Calculated properties

According to r2SCAN+rVV10, Cd$_2$AlIn$_3$Se$_8$ in R$\bar{3}$m, No. 166 has a calculated smallest direct gap of 1.081 eV. According to rev-vdW-DF2, Te$_2$Se in P6$_3$mc, No. 186 ([0001] axis strained uniaxially by +3%) has a hole mass (harmonic mean over directions) of 0.263 m_e, an energy relative to the unstrained cell of 2.237 meV/atom and a uniaxial stress, positive in tension of 0.789 GPa. At the HSE06 level, AlO in Imm2, No. 44 (-3% (010) biaxial strain) shows a calculated band gap of 2.96 eV. At the vdW-DF level, BaSrFe$_2$O$_6$ in P4/mmm, No. 123 (applied [001]–[100] shear of +4.5%) shows a density of states within about 0.2 eV of the Fermi level of 0.223 states/eV per atom and a largest spin moment on one atom of 2.910 μB. At the HSE06+D3(BJ) level, NiAgBr$_6$ in C2/m, No. 12 shows a density of states within about 0.2 eV of the Fermi level of 0.282 states/eV per atom. According to SevenNet-l3i5 (machine-learned potential), ReCo$_2$Ge in Fm$\bar{3}$m, No. 225 has a lowest optical phonon at the zone centre (negative if imaginary) of 90.92 cm⁻¹. At the PET-OMat-S (machine-learned potential) level, Zr2PdNiCu2In2 in P-4m2 (remark: without LO-TO splitting) shows a top optical phonon of 205 cm⁻¹. According to LDA, Re$_4$S$_2$Se$_5$Te in P3m1, No. 156 has a net moment of 0.00 μB per atom. At the r²SCAN level, Ni$_2$GeS$_4$ in Fd$\bar{3}$m, No. 227 shows a volume of 16.7 Å³ per atom. According to r²SCAN, YGa2Sb in P4/mmm has a volume of 21.9 Å³ per atom. According to GW (G0W0 from r2SCAN), SiSn in P$\bar{3}$m1, No. 164 (remark: doubtful) has a calculated smallest direct gap of 0.771 eV. At the PET-MAD-S 1.6 (machine-learned potential) level, Ba$_2$CuP$_2$ in Cmc2$_1$, No. 36 shows a volume of 29.1 Å³ per atom.